## adsorbate-free Ge(100) with buckled Ge-Ge dimers in a p(2×2) arrangement, Si atom (in Cl2Si; bonded to 2 Cl, and to 2 Ge of the surface) of the adsorbed product of the step SiCl3* → SiCl2* + Cl* (earlier: Si2Cl6 dissociates at its bond to SiCl3; SiCl3 = trichlorosilyl), coverage 0.78 × 10¹⁴ cm⁻²
r2SCAN+rVV10 results
remark: the product may have lower forms
shortest Si–Cl bond length: 2.05 Å
max. Si-Cl bond distance: 2.08 Å
distance from Si to the nearest surface Ge atom: 2.45 Å
largest Si(adsorbate)–Ge(surface) bond distance: 2.49 Å
vertical distance above the highest heavy atom of the adsorbate-free surface: 1.2 Å